DFT results

| formula | space group | theory | net moment [μB/atom] |
|---|---|---|---|
| Rb2MgCrH6 | P-3m1 | DFT (LDA) | 0.2 |